Calculated properties

## amorphous HfO2 with 6.7 OH per nm², reaction [C2H5S]* + HfCp(NMe2)3 → NMe2* + [C2H5S]Hf(C5H5)(NMe2)2 (HfCp(NMe2)3 = (cyclopentadienyl)tris(dimethylamido)hafnium) at a full inhibitor layer of ethanethiol (bound by EtSH + OH* → C2H5S* + H2O; 3.3 per nm²), 1.19 nm² cell
rev-vdW-DF2//r2SCAN+rVV10 results
remark: not checked against measurements; one patch of a glass that a learned potential made; the separated products may be too high
E(separated products) − E(separated reactants): -0.02 eV

## low-density a-InGaZnO4 (ρ = 5.53 g/cm³), O atom (bonded to 3 Ga; 3.27 Å from the defect) at an O vacancy (charge +2; the missing O was bonded to 2 In and 1 Ga; nearest metals In at 2.2 Å, Ga at 2.3 Å, In at 2.4 Å, In at 3.3 Å and Ga at 3.6 Å)
DFT (r2SCAN) results
remark: not checked against measurements; a learned potential made the glass; without the cell's charged background, about 0.2 eV higher per unit of positive charge; with the core hole its sign may differ
initial-state O 1s core-level binding energy shift relative to the O average in the defect-free film: 0.62 eV
initial-state chemical shift of the O 1s XPS binding energy from the same atom's defect-free value: 0.14 eV

## reaction RuO(Cp)* → Ru(Cp)* + O* on Ru(10-11)
harmonic transition-state theory on optB88-vdW//rev-vdW-DF2 results
remark: the same calculation in rev-vdW-DF2 missed its lab check on barriers
log10 of the forward rate constant in s⁻¹ at 200 °C: 11.2
log10 of the forward rate constant in s⁻¹ at 300 °C: 11.5
log10 of the forward rate constant in s⁻¹ at 400 °C: 11.7
log10 of the reverse rate constant in s⁻¹ at 300 °C, per site at unit coverages: 6.5

## Ga2O3 in the amorphous phase, O atom (neighbours Ga at 1.87 Å (which has 5 O), Ga at 1.88 Å (4 O), Ga at 1.94 Å (5 O); 2.79 Å from the defect) at an O vacancy holding one H (charge +1; as H on metal; the missing O was bonded to 3 Ga; nearest metals Ga at 1.8 Å, Ga at 2.0 Å, Ga at 2.3 Å, Ga at 3.1 Å and Ga at 3.2 Å)
LAK ΔSCF on r2SCAN geometries results
remark: not checked against measurements; a learned potential made the glass; without the cell's charged background, about 0.2 eV higher per unit of positive charge
XPS chemical shift ΔEb of the O 1s level relative to its mean in the defect-free film: 0.53 eV

## the reaction CH2C(O)CHC(CH)O* → CH2C(O)CHC(C)O* + H* on Mo(321)
rev-vdW-DF2 results
remark: not checked against measurements
ΔE of reaction with adsorbates at infinite separation: -0.62 eV

## reaction of adsorbed Mo(NH)F6 with adsorbed H to produce adsorbed Mo(NH)F5 and HF on the Mo/N-terminated (001) surface of β-Mo2N
RPBE//rev-vdW-DF2 results
remark: only an estimate, as no saddle converged
E_act vs. separately adsorbed reactants: 0.86 eV

## amorphous SiO2 surface with an OH density of 4.1 nm⁻², reaction [C5H9O2]* + Ru(tmm)(CO)3 → [C5H9O2]Ru(tmm)(CO)2* + CO (Ru(tmm)(CO)3 = tricarbonyl(trimethylenemethane)ruthenium) at a full inhibitor layer of pivalic acid (bound by tBuCOOH + OH* → C5H9O2* + H2O; 2.8 per nm²), cell footprint 1.45 nm²
ωB97M-V//r2SCAN+rVV10 results
remark: not checked against measurements; an unconfirmed saddle; one patch of a glass that a learned potential made; the slab has a lower form
ETS − E(separated reactants): 1.28 eV
energy barrier with respect to the adsorbed state: 2.01 eV

## otherwise H-covered Si(001)-2×1, gain peak (mostly the Ge-H stretch of GeH bonded to three Si) in the infrared difference spectrum (after less before, reacting groups only, field normal to the surface, 20 cm-1 line width) of the step Cl* + H* → HCl(g) (with one atom from each of two neighbouring top atoms that aren't dimerised (SiH-Cl and GeH-H); each site atom also has an outer H), 2.4 nm² cell
r2SCAN+rVV10 results
remark: not checked against measurements; this method's intensities are noisy on Si and Ge, and weak ones by twofold or more; the product may have lower forms
gain in integrated IR intensity per cell, taken as that of one line of matching height: 25 km/mol